crystal	symmetry	functional	result
Ni3CrSe4	P-43m	r2SCAN	intraband plasma frequency 1.59 eV; Fermi-surface rms average of v_F 1.62 ×10⁵ m/s; resistivity–mean free path product (ρλ) 34.7 ×10⁻¹⁶ Ω m²
Sr2MgPt4Ge3	P-4m2	r2SCAN	intraband plasma frequency 4.36 eV; Fermi-surface rms average of v_F 5.15 ×10⁵ m/s; resistivity–mean free path product (ρλ) 14.3 ×10⁻¹⁶ Ω m²; lowest free-carrier plasma energy 3.60 eV; maximum plasma frequency 4.70 eV; ρλ product along the best axis 12.1 ×10⁻¹⁶ Ω m²
Ta5Ru6Rh	Immm	r2SCAN	intraband plasma frequency 3.08 eV; Fermi-surface rms average of v_F 3.37 ×10⁵ m/s; resistivity–mean free path product (ρλ) 19.4 ×10⁻¹⁶ Ω m²; lowest free-carrier plasma energy 2.58 eV; maximum plasma frequency 3.79 eV; ρλ product along the best axis 14.0 ×10⁻¹⁶ Ω m²
Sc5PtGa4	P4/mmm	r2SCAN	intraband plasma frequency 3.29 eV; Fermi-surface rms average of v_F 4.74 ×10⁵ m/s; resistivity–mean free path product (ρλ) 23.1 ×10⁻¹⁶ Ω m²; lowest free-carrier plasma energy 2.29 eV; maximum plasma frequency 3.69 eV; ρλ product along the best axis 18.7 ×10⁻¹⁶ Ω m²